Computed values

r²SCAN run on ScZr3O (Pm-3m, no. 221), (310) facet finished: surface energy = 1.75 J/m²
r²SCAN+rVV10 run on CdZn2O3 (Cc, no. 9) finished: volume = 13.0 Å³ per atom
r²SCAN run on tetragonal Sr2MgWO6 finished: lattice thermal conductivity along a at 300 K by the Boltzmann equation in r2SCAN = 2.54 W/(m K), lattice thermal conductivity along b at 300 K by the Boltzmann equation in r2SCAN = 2.54 W/(m K), lattice thermal conductivity along c at 300 K by the Boltzmann equation in r2SCAN = 3.10 W/(m K), free path beyond which half of the heat is carried at 300 K by the Boltzmann equation in r2SCAN = 2.9 nm, mean lattice thermal conductivity with one isotope of each element at 300 K by the Boltzmann equation in r2SCAN = 2.75 W/(m K), share of the heat-carrying phonons' scattering that is by four-phonon collisions at 300 K by the Boltzmann equation in r2SCAN = 18.2 %
r²SCAN run on YNiIn (P-62m, no. 189) finished: energy of formation = -0.55 eV per atom
r²SCAN+rVV10 run on ordered GaTe0.25Se0.75 (P6_3mc, no. 186) (remark: without LO-TO splitting) finished: top optical phonon = 303 cm⁻¹
Boltzmann equation in PET-MAD, on a structure that the potential relaxed and DFT didn't run on In2SnTe (I-42d, no. 122), temperature: 300, grain: 20 finished: mean width of the phonons, as a share of their frequency, at 300 K by the Boltzmann equation in a learned potential = 1.37 %, share of the lattice thermal conductivity that is tunnelling between modes at 300 K by the Boltzmann equation in a learned potential = 1.63 %, share of the heat-carrying phonons' scattering that is by four-phonon collisions at 300 K by the Boltzmann equation in a learned potential = 16.2 %, free path beyond which half of the heat is carried at 300 K by the Boltzmann equation in a learned potential = 139.7 nm
r²SCAN+rVV10 run on NaMg4P3 (R-3m, no. 166) finished: net moment = 0.00 μB per atom
r²SCAN+rVV10 run on SbAs2Se6 (C2/c, no. 15) finished: volume = 25.3 Å³ per atom
r²SCAN+rVV10 run on GaAl2P3 (P3m1), temperature: 300 finished: lattice thermal conductivity along c at 300 K by the Boltzmann equation in r2SCAN = 37.64 W/(m K)
Meep, on r²SCAN run on SmNi2Ge2 (I4/mmm, no. 139) finished: wire-grid extinction ratio at 248 nm = 37.5 dB, wire-grid transmittance at 248 nm = 43 %
GGA-PBEsol run on shirokshinite (K0.5Na0.5MgSi2O5F) finished: electronic permittivity = 2.49, lowest optical vibration at Γ = 59 cm⁻¹, highest vibration at Γ, with the longitudinal shift = 1118 cm⁻¹
r²SCAN run on V7Co (Im-3m) finished: volume = 12.8 Å³ per atom
r²SCAN+rVV10 run on Cd4BeTe5 (I-4), (100) surface finished: surface energy = 0.49 J/m²
r²SCAN run on Zn2WO4 (C2/c, no. 15) finished: energy of formation = -1.76 eV per atom
HSE run on beta-Bi2Ti4O11 finished: theoretical band gap = 3.53 eV [experiment: Bi2Ti4O11 (monoclinic, C2/c): optical gap = 3.24 eV (powder, UV-Vis diffuse reflectance)]
HSE run on weberite-type Ca2Sb2O7 finished: theoretical least direct gap = 4.08 eV, theoretical band gap with spin-orbit coupling = 3.79 eV [experiment: band gap = 3.9 eV (weberite)]
r²SCAN run on LiMn2Ni9 (P4/mmm, no. 123), (113) facet finished: work function = 4.44 eV
r²SCAN run on spinel ZnAl2S4 finished: lattice thermal conductivity along a at 300 K by the Boltzmann equation in r2SCAN = 11.79 W/(m K), lattice thermal conductivity along b at 300 K by the Boltzmann equation in r2SCAN = 11.79 W/(m K), lattice thermal conductivity along c at 300 K by the Boltzmann equation in r2SCAN = 11.79 W/(m K), free path beyond which half of the heat is carried at 300 K by the Boltzmann equation in r2SCAN = 122.7 nm, mean lattice thermal conductivity with one isotope of each element at 300 K by the Boltzmann equation in r2SCAN = 11.97 W/(m K), share of the heat-carrying phonons' scattering that is by four-phonon collisions at 300 K by the Boltzmann equation in r2SCAN = 4.1 %
r²SCAN, from the optical spectrum run on LaPtGa3 (I-4m2, no. 119) finished: plasma energy of the free electrons = 4.94 eV
r²SCAN+DMFT at 600 K with a fixed double counting run on LiFe2 (Fd-3m), double counting: fixed, bands: r2scan, kelvin: 600, wavelength: 5000 finished: paramagnet's gap in DMFT's optics = 0.0 eV, reflectance at 5000 nm by DMFT = 87 %, absorption coefficient at 5000 nm by DMFT = 36.0 per μm, weight of the conductivity under 0.5 eV by DMFT, as a share of the bands' = 81 %, solar absorptance of a flat surface by DMFT = 29.8 %, daylight transmittance of a metal's 10 nm film by DMFT = 26 %
perturbation theory (r²SCAN) run on Sc2SnTe4 (Pnma), temperature: 300, bands: hse06, carriers: holes, doping: 19 finished: electronic permittivity, as AMSET was given it = 13.4
HSE run on o-Zr3N4 finished: net moment = 0.00 μB per atom
HSE run on La4O4TeS2 (Amm2, no. 38) finished: theoretical least direct gap = 2.50 eV
r²SCAN run on chalcopyrite ZnGeAs2, (110) facet finished: ionization potential = 5.18 eV
HSE run on ordered Ga0.125Al0.875P (F-43m, no. 216) finished: theoretical band gap = 2.28 eV
r²SCAN run on fluoborite (Mg3(BO3)F3) finished: electronic permittivity by r2SCAN = 2.27
r²SCAN run on Ti2GaSi3 (C2) finished: bulk modulus = 138 GPa
r²SCAN+rVV10 run on Mn3Pd7 (C2/m), (010) surface finished: surface energy = 2.02 J/m²
DD-r²SCANH with spin-orbit coupling run on ordered Sc0.25Ga0.75N (Cm, no. 8) finished: theoretical band gap = 3.80 eV
HSE run on Ag2HgGeTe4 (I-4, no. 82) finished: lattice thermal conductivity along a at 300 K by the Boltzmann equation in HSE06 = 0.80 W/(m K), lattice thermal conductivity along b at 300 K by the Boltzmann equation in HSE06 = 0.80 W/(m K), lattice thermal conductivity along c at 300 K by the Boltzmann equation in HSE06 = 0.77 W/(m K), free path beyond which half of the heat is carried at 300 K by the Boltzmann equation in HSE06 = 55.4 nm, mean lattice thermal conductivity with one isotope of each element at 300 K by the Boltzmann equation in HSE06 = 0.79 W/(m K), share of the heat-carrying phonons' scattering that is by four-phonon collisions at 300 K by the Boltzmann equation in HSE06 = 26.8 %
r²SCAN+rVV10 run on Ta2Te (P4/nmm, no. 129) finished: width of the hyperbolic range of photon energy = 0.00 eV, chroma C* = 5, lightness L* = 76, redness a* = 2, yellowness b* = 5, least plasma energy over polarisations = 1.69 eV
r²SCAN run on Gd2Ru3Al (P6_3/mmc, no. 194), (10-12) facet finished: work function = 3.14 eV